Simulation summary

MGGAC run on PtAgBi6 in R-3, No. 148 finished: density of states within about 0.2 eV of the Fermi energy = 0.436 states/eV per atom